First-principles data

AgCd2AlS4 [Pmn21] by r²SCAN+rVV10 → mean atomic volume 23.0 A^3/atom
La2WMoO6 [P21/c] by r²SCAN+U → modulus of elasticity in shear 65 GPa, Young's modulus of elasticity 173 GPa
Ga3Li3N4 [I-42m, no. 121] by the study of doping limits (r²SCAN, against HSE06's band edges) → lowest Fermi level attainable by p-type doping, referenced to the VBM 2.15 eV, n-type dopability limit below the conduction-band minimum (CBM) 1.54 eV, lower of the n-type and p-type doping limits 1.54 eV
Ti12Li8B32F [P-6m2, no. 187] by r2SCAN meta-GGA → mean atomic volume 9.3 A^3/atom